First-principles data

IrLiP2 [P63/mmc]
functional: HSEsol
formation enthalpy: -0.7 eV/atom

SrMo2O4 [P4/mbm]
functional: r²SCAN
formation enthalpy: -2.3 eV/atom